Crystal, Symmetry, Method, Result
hexagonal Zr₄C₂SbSe, "P6̄m2, hexagonal", r2SCAN, "electrons per atom (filled shells, Zr 4d) 3.0; band centre from the Fermi level (filled shells, Zr 4d) -3.10 eV; electrons per atom (filled shells, C 2p) 3.3; band centre from the Fermi level (filled shells, C 2p) -3.36 eV; electrons per atom (filled shells, Sb 5s) 1.6; band centre from the Fermi level (filled shells, Sb 5s) -9.87 eV"
monoclinic VLi₂OF₄, "Cc, monoclinic", r2SCAN+U, "electrons per atom (filled shells, V 3d) 2.8; band centre from the valence band top (filled shells, V 3d) -3.54 eV; electrons per atom (filled shells, O 2p) 4.8; band centre from the valence band top (filled shells, O 2p) -3.50 eV; electrons per atom (filled shells, F 2p) 5.7; band centre from the valence band top (filled shells, F 2p) -4.22 eV"
tetragonal GaPdRuZr, "I4̄m2, tetragonal", r2SCAN, "electrons per atom (filled shells, Zr 4d) 2.9; band centre from the Fermi level (filled shells, Zr 4d) -2.95 eV; electrons per atom (filled shells, Ru 4d) 7.5; band centre from the Fermi level (filled shells, Ru 4d) -2.15 eV; electrons per atom (filled shells, Pd 4d) 9.1; band centre from the Fermi level (filled shells, Pd 4d) -4.06 eV"
tetragonal Sn₄AlAu₃Ba₂, "P4̄m2, tetragonal", r2SCAN, "electrons per atom (filled shells, Ba 5p) 6.0; band centre from the Fermi level (filled shells, Ba 5p) -13.80 eV; electrons per atom (filled shells, Au 5d) 9.7; band centre from the Fermi level (filled shells, Au 5d) -4.89 eV; electrons per atom (filled shells, Al 3p) 2.2; band centre from the Fermi level (filled shells, Al 3p) -3.81 eV"
orthorhombic PuCe₂N₄, "Pbam, orthorhombic", r2SCAN, "electrons per atom (filled shells, Pu 5f) 4.9; band centre from the valence band top (filled shells, Pu 5f) -1.43 eV; electrons per atom (filled shells, N 2p) 3.8; band centre from the valence band top (filled shells, N 2p) -2.73 eV"
monoclinic SnLiF₅, "C2/c, monoclinic", r2SCAN, "electrons per atom (filled shells, Sn 5s) 0.5; band centre from the valence band top (filled shells, Sn 5s) -5.45 eV; electrons per atom (filled shells, Sn 5p) 0.7; band centre from the valence band top (filled shells, Sn 5p) -2.90 eV; electrons per atom (filled shells, F 2p) 5.6; band centre from the valence band top (filled shells, F 2p) -1.32 eV"
NaIn(SeO3)2, Pnma, r2SCAN, "electrons per atom (filled shells, In 5s) 0.5; band centre from the valence band top (filled shells, In 5s) -5.64 eV; electrons per atom (filled shells, In 5p) 0.8; band centre from the valence band top (filled shells, In 5p) -4.09 eV; electrons per atom (filled shells, Se 4p) 2.1; band centre from the valence band top (filled shells, Se 4p) -4.66 eV"
monoclinic PuKP₂S₇, "P2₁/c, monoclinic", r2SCAN, "electrons per atom (filled shells, S 3p) 4.5; band centre from the valence band top (filled shells, S 3p) -3.09 eV"
triclinic C₁₁H₉Cl₂N₃O₅, "P1̄, triclinic", r2SCAN+rVV10, "electrons per atom (filled shells, N 2p) 2.4; band centre from the valence band top (filled shells, N 2p) -6.95 eV; electrons per atom (filled shells, Cl 3p) 5.1; band centre from the valence band top (filled shells, Cl 3p) -3.28 eV"
YCuMgSe3, P21/m, r2SCAN, "electrons per atom (filled shells, Y 4d) 1.8; electrons per atom (filled shells, Cu 3d) 9.8; band centre from the valence band top (filled shells, Cu 3d) -2.26 eV; electrons per atom (filled shells, Se 4p) 5.0; band centre from the valence band top (filled shells, Se 4p) -3.02 eV"
Pt5AuSi, P4/mmm, r2SCAN, "electrons per atom (filled shells, Pt 5d) 9.0; band centre from the Fermi level (filled shells, Pt 5d) -3.19 eV; electrons per atom (filled shells, Au 5d) 9.6; band centre from the Fermi level (filled shells, Au 5d) -4.40 eV; electrons per atom (filled shells, Si 3p) 2.7; band centre from the Fermi level (filled shells, Si 3p) -5.44 eV"
monoclinic NpAcK₂O₆, "P2₁/c, monoclinic", r2SCAN, "electrons per atom (filled shells, Np 6d) 1.8; band centre from the valence band top (filled shells, Np 6d) -3.01 eV; electrons per atom (filled shells, Np 5f) 3.5; band centre from the valence band top (filled shells, Np 5f) -1.97 eV; electrons per atom (filled shells, O 2p) 4.6; band centre from the valence band top (filled shells, O 2p) -1.80 eV"
CsTl2ScF6, P21/c, r2SCAN, "electrons per atom (filled shells, Cs 5p) 5.9; band centre from the valence band top (filled shells, Cs 5p) -5.97 eV; electrons per atom (filled shells, Tl 6s) 1.9; band centre from the valence band top (filled shells, Tl 6s) -1.97 eV; electrons per atom (filled shells, Tl 6p) 0.4; band centre from the valence band top (filled shells, Tl 6p) -2.82 eV"
triclinic Np₃AgRb₂S₈, "P1, triclinic", r2SCAN+rVV10, "electrons per atom (filled shells, Rb 4p) 6.0; band centre from the valence band top (filled shells, Rb 4p) -10.71 eV; electrons per atom (filled shells, Ag 4d) 9.8; band centre from the valence band top (filled shells, Ag 4d) -3.24 eV; electrons per atom (filled shells, Np 6d) 2.3; electrons per atom (filled shells, Np 5f) 3.9"
tetragonal PdRh₄Ta₅, "P4/mmm, tetragonal", r2SCAN, "electrons per atom (filled shells, Ta 5d) 3.9; band centre from the Fermi level (filled shells, Ta 5d) -2.60 eV; electrons per atom (filled shells, Rh 4d) 8.2; band centre from the Fermi level (filled shells, Rh 4d) -3.17 eV; electrons per atom (filled shells, Pd 4d) 9.1; band centre from the Fermi level (filled shells, Pd 4d) -3.96 eV"
TiVMoO6, P42nm, r2SCAN+U, "electrons per atom (filled shells, O 2p) 4.9; band centre from the valence band top (filled shells, O 2p) -4.32 eV"
orthorhombic BaF₃, "Pmmn, orthorhombic", r2SCAN, "electrons per atom (filled shells, Ba 5p) 5.9; band centre from the valence band top (filled shells, Ba 5p) -8.22 eV; electrons per atom (filled shells, F 2p) 5.6; band centre from the valence band top (filled shells, F 2p) -1.23 eV"
orthorhombic Ga₅Mg₆Ge, "Cmmm, orthorhombic", r2SCAN, "electrons per atom (filled shells, Ga 4s) 1.5; band centre from the Fermi level (filled shells, Ga 4s) -6.04 eV; electrons per atom (filled shells, Ga 4p) 2.8; band centre from the Fermi level (filled shells, Ga 4p) -3.15 eV; electrons per atom (filled shells, Ge 4s) 1.7; band centre from the Fermi level (filled shells, Ge 4s) -8.26 eV"
monoclinic AlZn₂Cu₆, "C2/m, monoclinic", r2SCAN, "electrons per atom (filled shells, Cu 3d) 9.8; band centre from the Fermi level (filled shells, Cu 3d) -3.38 eV; electrons per atom (filled shells, Zn 3d) 10; band centre from the Fermi level (filled shells, Zn 3d) -7.85 eV; electrons per atom (filled shells, Al 3p) 3.1; band centre from the Fermi level (filled shells, Al 3p) -4.18 eV"
tetragonal Al₂Mn₅SiB₂, "P4/mbm, tetragonal", r2SCAN, "electrons per atom (filled shells, Mn 3d) 6.0; band centre from the Fermi level (filled shells, Mn 3d) -2.54 eV; electrons per atom (filled shells, Al 3p) 2.2; band centre from the Fermi level (filled shells, Al 3p) -4.79 eV; electrons per atom (filled shells, Si 3p) 2.9; band centre from the Fermi level (filled shells, Si 3p) -4.76 eV"
monoclinic In₂Se₅, "Cc, monoclinic", r2SCAN+rVV10, "electrons per atom (filled shells, In 5s) 1.0; band centre from the valence band top (filled shells, In 5s) -5.79 eV; electrons per atom (filled shells, In 5p) 1.5; electrons per atom (filled shells, Se 4p) 4.3; band centre from the valence band top (filled shells, Se 4p) -2.55 eV"
monoclinic GdO₂H₂Br, "P2₁/m, monoclinic", r2SCAN+rVV10, "electrons per atom (filled shells, H 1s) 0.3; band centre from the valence band top (filled shells, H 1s) -6.07 eV; electrons per atom (filled shells, Br 4p) 5.5; band centre from the valence band top (filled shells, Br 4p) -1.54 eV"
hexagonal Sn₂PdSc₆, "P6̄2m, hexagonal", r2SCAN, "electrons per atom (filled shells, Sc 3d) 1.8; band centre from the Fermi level (filled shells, Sc 3d) -1.47 eV; electrons per atom (filled shells, Pd 4d) 9.2; band centre from the Fermi level (filled shells, Pd 4d) -3.86 eV; electrons per atom (filled shells, Sn 5s) 1.4; band centre from the Fermi level (filled shells, Sn 5s) -7.79 eV"
Nb2V3Ge, P63/mmc, r2SCAN, "electrons per atom (filled shells, Nb 4d) 4.3; band centre from the Fermi level (filled shells, Nb 4d) -1.77 eV; electrons per atom (filled shells, V 3d) 4.0; band centre from the Fermi level (filled shells, V 3d) -1.44 eV; electrons per atom (filled shells, Ge 4s) 1.3; band centre from the Fermi level (filled shells, Ge 4s) -9.60 eV"
monoclinic SnRuLa, "C2/m, monoclinic", r2SCAN, "electrons per atom (filled shells, Sn 5s) 1.4; band centre from the Fermi level (filled shells, Sn 5s) -7.68 eV; electrons per atom (filled shells, Sn 5p) 2.7; band centre from the Fermi level (filled shells, Sn 5p) -2.63 eV"
hexagonal SnRhTm, "P6̄2m, hexagonal", r2SCAN, "electrons per atom (filled shells, Tm 5d) 2.1; band centre from the Fermi level (filled shells, Tm 5d) -2.48 eV; electrons per atom (filled shells, Rh 4d) 8.4; band centre from the Fermi level (filled shells, Rh 4d) -2.33 eV; electrons per atom (filled shells, Sn 5s) 1.3; band centre from the Fermi level (filled shells, Sn 5s) -7.88 eV"
tetragonal Sn₁₂AgCa₃, "P4/mmm, tetragonal", r2SCAN, "electrons per atom (filled shells, Ag 4d) 9.9; band centre from the Fermi level (filled shells, Ag 4d) -4.78 eV; electrons per atom (filled shells, Sn 5s) 1.7; band centre from the Fermi level (filled shells, Sn 5s) -6.74 eV; electrons per atom (filled shells, Sn 5p) 2.6; band centre from the Fermi level (filled shells, Sn 5p) -2.93 eV"
Rh3SbTe, Pmc21, r2SCAN, "electrons per atom (filled shells, Rh 4d) 8.4; band centre from the Fermi level (filled shells, Rh 4d) -2.64 eV; electrons per atom (filled shells, Sb 5s) 1.5; band centre from the Fermi level (filled shells, Sb 5s) -10.55 eV; electrons per atom (filled shells, Sb 5p) 3.1; band centre from the Fermi level (filled shells, Sb 5p) -4.49 eV"
orthorhombic Co₂Sr₃Ge₇, "Cmmm, orthorhombic", r2SCAN, "electrons per atom (filled shells, Co 3d) 8.0; band centre from the Fermi level (filled shells, Co 3d) -1.85 eV; electrons per atom (filled shells, Ge 4s) 1.6; band centre from the Fermi level (filled shells, Ge 4s) -8.32 eV; electrons per atom (filled shells, Ge 4p) 2.9; band centre from the Fermi level (filled shells, Ge 4p) -2.60 eV"
triclinic Na₂CrTi₃P₆O₂₄, "P1, triclinic", r2SCAN+U, "electrons per atom (filled shells, Cr 3d) 3.9; band centre from the valence band top (filled shells, Cr 3d) -3.26 eV; electrons per atom (filled shells, Ti 3d) 1.9; band centre from the valence band top (filled shells, Ti 3d) -4.18 eV; electrons per atom (filled shells, P 3p) 1.0; band centre from the valence band top (filled shells, P 3p) -5.38 eV"
monoclinic PtRh₄La₇, "Cm, monoclinic", r2SCAN, "electrons per atom (filled shells, Pt 5d) 8.9; band centre from the Fermi level (filled shells, Pt 5d) -3.84 eV"
monoclinic Os₂TlKO₈, "C2/m, monoclinic", r2SCAN, "electrons per atom (filled shells, K 3p) 6.0; band centre from the valence band top (filled shells, K 3p) -13.51 eV; electrons per atom (filled shells, Tl 6s) 1.9; band centre from the valence band top (filled shells, Tl 6s) -4.20 eV; electrons per atom (filled shells, Tl 6p) 0.4; band centre from the valence band top (filled shells, Tl 6p) -5.89 eV"